alpha-quartz SiO2 in P3221, Se on O's site, charge -1, spin 1/2, about C1 symmetry, nucleus: O with 2 Si at 1.59 to 1.67 Å, 1.67 Å from the atom with the most spin
functional: DD-PBE0 on HSE06 geometries
remark: this charge is never the stable one
¹⁷O isotropic hyperfine coupling constant: -17.0 MHz
¹⁷O axial hyperfine parameter b with A∥ = a + 2b: -2.52 MHz
electric quadrupole interaction constant eQV_zz/h of O-17: -5.28 MHz
site spin magnetisation (Voronoi-cell integration): 0.017 electrons

monoclinic HfO2 in P21/c, interstitial H next to interstitial O, charge 0, spin 1/2, about C1 symmetry, nucleus: O with 3 Hf at 2.03 to 2.11 Å, 2.35 Å from the atom with the most spin
functional: PBEsol on HSE06 geometries
remark: this charge is never the stable one
¹⁷O isotropic hyperfine coupling constant: -21.1 MHz
¹⁷O axial hyperfine parameter b with A∥ = a + 2b: -16.4 MHz
electric quadrupole interaction constant eQV_zz/h of O-17: 1.05 MHz
site spin magnetisation (Voronoi-cell integration): 0.100 electrons